Computed values

Crystal & Space group & Theory & Density of states within about 0.4 eV of the Fermi energy [states/eV per atom] \\
\hline
Cu3Si & Pmmn & HSE12 & 0.203 \\